Calculated properties

Within r²SCAN, monoclinic Li₂ThSnSe₄ (space group P2/m) (-2% (001) biaxial strain) is found to have a longest Li bond length in the first coordination shell of 2.923 Å and an out-of-plane strain normal to (001) of 1.238 %.